DFT results

DFT (LDA) gives cubic Hg4Se3S (space group P-43m) a ΔE_mix vs. F-43m HgSe and F-43m HgS of 3.844 meV atom⁻¹.